Formula & Space group & Theory & Bulk modulus [GPa] \\
\hline
Ag$_{4}$Zn$_{2}$SnGeS$_{8}$ & P1 & PET-OMat-S (machine-learned potential) & 55 \\